Crystal  Symmetry  Case  Method  Remark  E_vac − E_CBM [eV]
KH2N  P21212  (010) surface, 10.5 Å film  PBEsol+D3(BJ)  -  1.09
SrIn2SnO6  -  (11-20) film, about 11 Å thick (on the ordered crystal's own axes), with Se for the outermost O  WC  -  4.64
CaGeO3 perovskite  Pnma, #62  (001)-oriented surface, 10.5 Å slab  vdW-DF  -  4.49
TeSe2  R-3m  sheet, 2 layers  r2SCAN+D3(BJ)  doubtful: the reference from which the result counts may be unsound  5.18